Calculations on the 8 O atoms (those within 4 Å of the defect) at an O vacancy (charge +2; the missing O was bonded to 2 In and 1 Ga; nearest metals In at 1.9 Å, In at 2.5 Å, Ga at 2.7 Å, Ga at 3.4 Å and In at 3.8 Å) in low-density amorphous InGaZnO4 (4.75 g/cm³) with r²SCAN (remark: not checked against measurements; a learned potential made the glass; without the cell's charged background, about 0.2 eV higher per unit of positive charge) yield an average initial-state O 1s BE shift vs. the same atoms in the defect-free cell of 0.23 eV.